DFT results

Within transition-state theory on r2SCAN+rVV10, the reaction N-H* + PCl3 → N-PCl2* + HCl on amorphous Si3N4 with 4.3 NH2 and 4.3 NH per nm² (1.16 nm² cell, gas at 10 Pa) (remark: this method missed its lab check on sticking probabilities; its edge-sharing tetrahedra may be unusually reactive; one patch of a glass that a learned potential made; the adsorbed by-product has given its proton to another atom; the adsorbed molecule has a nearly broken bond; the slab has a lower form) is found to have a log10 of the net rate per site in s⁻¹ at 150 °C, ignoring competing reactions of 4.2, a log10 of the net rate per site in s⁻¹ at 250 °C, ignoring competing reactions of 3.6, a log10 of the net rate per site in s⁻¹ at 350 °C, ignoring competing reactions of 3.1 and a log10 of the net rate per site in s⁻¹ at 450 °C, ignoring competing reactions of 2.6. Within transition-state theory on r2SCAN+rVV10, the reaction MoF6 → MoF5* + F* at a full inhibitor layer of bis(dimethylamino)dimethylsilane (bound by SiMe2(NMe2)2 + H* → SiC4H12N* + C2H7N; 2.1 per nm²) on a-SiO₂ slab with 4.1 surface OH per nm² (1.45 nm² cell, gas at 10 Pa) (remark: not checked against measurements; a product has no bond to the surface, and might desorb; one patch of a glass that a learned potential made; the product can fall back, so it assumes a further step that takes 1 s; the slab has a lower form; with estimated vibrations) is found to have a log10 of the net rate per site in s⁻¹ at 250 °C, ignoring competing reactions of -11.0, a log10 of the net rate per site in s⁻¹ at 400 °C, ignoring competing reactions of -8.7 and a log10 of the net rate per site in s⁻¹ at 550 °C, ignoring competing reactions of -8.9. The reaction Ru(EtCp)2 → C14H17Ru* + H* (by C-H scission; Ru(EtCp)2 = bis(ethylcyclopentadienyl)ruthenium) at a full inhibitor layer of butanoic acid (bound by nPrCOOH → C4H7O2* + ½ H2; 6.3 per nm²) on bare Ru(0001) surface (1.57 nm² cell, gas at 10 Pa) was studied in transition-state theory on optB88-vdW//r2SCAN+rVV10 (remark: not checked against measurements; a structure isn't fully relaxed; from a constrained structure, not a true saddle; the final products' energy is unknown; the inhibitors move aside, over an unknown barrier; with estimated vibrations), where its log10 of the net rate per site in s⁻¹ at 150 °C, ignoring competing reactions equals -44.9, its log10 of the net rate per site in s⁻¹ at 250 °C, ignoring competing reactions equals -36.6 and its log10 of the net rate per site in s⁻¹ at 350 °C, ignoring competing reactions equals -30.9.